Computed values

crystal & space group & theory & result \\
\hline
Cl8CrK5 & Cmmm & r2SCAN+U+rVV10 & magnetization 0.077 T \\
Ag2CuSiSe4 & I-4 & DFT (r2SCAN) & Si–Se nearest-neighbor distance 2.29 angstrom; Cu–Se nearest-neighbor distance 2.39 angstrom; Ag–Se nearest-neighbor distance 2.61 angstrom \\